m-zirconium(IV) oxide, O–Hf defect pair ($\mathrm{O_{i}}$–$\mathrm{Hf_{Zr}}$), charge +1, spin 1/2, about C1 symmetry, nucleus: Zr with 8 O at 2.10 to 2.30 Å, 2.19 Å from the atom with the most spin by r²SCAN on HSE06 geometries (remark: this charge is never the stable one; the isotropic part is numerically unsure by about 3 MHz; the isotropic part lacks core polarization; in a test radical the isotropic part was over 25% off the all-electron value) → ⁹¹Zr isotropic hyperfine coupling constant 8.44 MHz